Calculated properties

Formula & Space group & Case & Method & Remark & Result \\
\hline
(10-10)-oriented Co$_{2}$Pd surface & P-62m, No. 189 & film 7.8 angstroms in thickness & DFT (PBEsol) & - & electronic DOS in a window of about ±0.2 eV centered on the Fermi energy 1.177 states/eV per atom; spin polarization near the Fermi level -77.07 %; maximum spin magnetic moment on a single atom 2.004 Bohr magnetons \\
CaRu$_{2}$P$_{2}$ & I4/mmm, No. 139 & C$_{i}$[0], 25-atom host supercell, chemical potentials taken from the elemental phases & PET-OMAD-S (machine-learned potential) & - & ΔE$_{f}$ 1.96 eV \\
(001)-oriented potassium antimony hexafluoride surface & Fm-3m, No. 225 & film 9.0 angstroms in thickness & HSE06@PBE & - & ionisation energy 11.63 eV \\
Sc3Ru2Ir & P4/mmm & neutral Ir-on-Sc antisite (next to 8 Ru), 24-atom cell & DFT (PBEsol) & - & electronic DOS in a window of about ±0.4 eV centered on the Fermi energy 0.561 states/eV per atom \\
potassium magnesium trichloride & P4/mbm, No. 127 & - & r²SCAN+D3(BJ) & - & calculated largest E$_{g}$ near the Fermi energy 5.592 eV; calculated HOMO-LUMO energy gap ΔE$_{HL}$ 5.592 eV \\
(100)-oriented ScAl$_{2}$Si surface & I-4m2, No. 119 & film 7.7 angstroms in thickness & HISS & - & calculated VBM–CBM gap 0.00 eV \\
Sc$_{7}$BCl$_{12}$ & R-3, No. 148 & Hf$_{Sc}$ (next to 6 Cl), 1 in every 14 substituted & DFT (r2SCAN) & - & lattice parameter a 13.11 angstrom; c lattice constant 8.777 angstrom; ⟨d⟩ from the doped site to its 6 NNs 2.552 angstrom; per-atom volume change ΔV/V$_{0}$ -0.772 % \\
Ti$_{5}$Ge$_{2}$Sb & I4/mcm, No. 140 & Sb$_{Ge}$[0], supercell size: 32 atoms & DFT (r2SCAN) & - & average displacement of first-nearest-neighbor atoms away from the defect site 0.083 angstrom; largest displacement of a host atom 0.153 angstrom \\
Sc3In5 & Cmmm & neutral Sc-on-In antisite (site 3 of 3), 32-atom cell, Sc-rich & DFT (PBEsol) & - & ΔE$_{f}$ -0.29 eV \\
GeBi$_{2}$Te$_{4}$ & R-3m, No. 166 & Ag$_{Ge}$, 1 in every 4 substituted & PET-OMat-S (machine-learned potential) & doubtful: it includes the strain energy of another functional's geometry & substitution energy 0.17 eV \\
(010)-oriented Sr$_{2}$Zn$_{3}$O$_{5}$ surface & Immm, No. 71 & film 4.2 angstroms in thickness & MACE-MPA-0 (machine-learned potential) & - & surface energy γ 0.68 J/m^2 \\
BaRu$_{2}$As$_{2}$ & - & (101)-oriented slab, with a thickness of about 8 Å, orientation given in the ordered crystal's own axes & DFT (r2SCAN) & - & electronic DOS in a window of about ±0.2 eV centered on the Fermi energy 0.861 states/eV per atom \\
MgYPt4Al2 & R-3m & (11-20) surface, 4.3 Å film & hybrid DFT (HSE06) & doubtful: it includes the strain energy of another functional's geometry & surface energy γ 1.42 J/m^2 \\
MgZn2S3 & P31m & Br substituting for S (next to 4 Zn), 1 in 18 & DFT (PBEsol) & - & substitution energy 1.90 eV \\
AgNb$_{3}$O$_{8}$ & Cm, No. 8 & P$_{O}$ (site 7 of 8), 1 in every 24 substituted & HLE16 & - & total magnetic moment per cell 0.998 Bohr magnetons; maximum spin magnetic moment on a single atom 0.326 Bohr magnetons \\
wurtzite-derived Mg$_{2}$PN$_{3}$ & - & Se$_{P}$, 1 in every 6 substituted & DFT (PBEsol) & - & substitution energy 6.55 eV \\